We ran rVV10 on TaW2SnSe3S5 in P3m1 and found that its DOS within ~0.4 eV of EF is 0.327 states/eV per atom. When Y3AlN4 in R-3m (in the Y3ScN4 lattice) is calculated with DFT (LDA), the mean nearest-neighbour (NN) spacing is 2.345 angstrom and the average Al-site bond length (6 nearest neighbors) is 2.242 angstrom. When Mg6WTeO12 in R-3 is calculated with DFT (PBEsol), the average electron effective mass is 0.69 m0. We ran GW (G₀W₀@PBE) on InBN2 in R3m and found that its computed bandgap energy is 1.62 eV.